DFT results

Ca2NiRhO6 (P21/c); r2SCAN+U; electron m* (∥ b) 2.1 mₑ; electron eff. mass (23° off the (100) normal) 5.0 mₑ; effective mass of electrons at an angle of 4° to [101̄] 28 mₑ
FeZnAl2 (P4/mmm); r2SCAN; V/N 13 Å³ per atom